PBEsol run on ZnMoF6 (R-3), (11-20) face, 10.4 Å thin film finished: total magnetic moment per atom = 0.25 μB/atom
SOGGA run on TaMoRuCoRh4 (Amm2) finished: average volume per atom = 13.5 Å3/atom
r2SCAN run on Zn5Pb3Si4 (P-43m) finished: density = 6.723 g/cm^3, mean distance to the closest neighbouring atom = 2.690 Å, cell parameter a = 6.399 Å, average distance from Zn to its 4 nearest neighbors = 2.726 Å, average distance from Pb to its 4 nearest neighbors = 2.867 Å
r2SCAN run on YScAuAg (F-43m), V_{Sc}⁰, periodic cell with 32 atoms finished: D(E) averaged from about 0.4 eV below to about 0.4 eV above EF = 0.690 states/eV per atom
PBEsol run on Rh2Sn (Pnma), (001) face, 8.0 Å thin film finished: D(E) averaged from about 0.2 eV below to about 0.2 eV above EF = 1.080 states/eV per atom
PBEsol run on CuAu-ordered CuAlS2, Co_{Cu}, on 1 of 16 sublattice sites finished: substitution energy = 1.11 eV
SevenNet-l3i5 (machine-learned potential) run on CaAg2Se2 (P-3m1), Sr substituting for Ca, 1 in 6 finished: substitution energy = -0.14 eV
sX-LDA run on Li2AgAsS4 (I-42m), (100) surface, 8.3 Å film finished: theoretical direct gap Eg,dir = 1.750 eV